crystal; space group; method; result; experimental value
chalcopyrite AgInTe2; -; r²SCAN+rVV10; "D_calc 5.93 g/cm3; signed distance to the hull of all other phases (positive above) -20 meV/atom; atomization energy per atom 3.03 eV/atom"; density 6.12 g/cm³ (chalcopyrite, X-ray), cohesive energy 2.68 eV per atom (heat of atomization)
Co3Si; P63/mmc, hexagonal; r²SCAN; E_form -0.14 eV/atom; -